Simulation summary

Formula, Case, Theory, Remark, Energy of the transition state relative to the neutral passivated site alone [eV], Energy of the final state relative to the neutral passivated site alone [eV]
"an As dangling bond (backed by one As, one Ga and one In) near the interface of Al2O3 on As-terminated In0.5Ga0.5As(001)", "1.4 Å into the In0.5Ga0.5As from interface 2, the lower As-terminated (001) face of In0.5Ga0.5As against Al2O3, total charge 0, reaction: As-H → H in one of that atom's back bonds", HSE06, one path at one site in one model; the bonds that change differ from those named; not checked against measurements, 1.00, -0.49